DFT results

Formula & System & Method & Remark & IP [eV] \\
\hline
S$_3$Sb$_4$Se$_3$ & isolated sheet & PBEsol & doubtful & 5.80 \\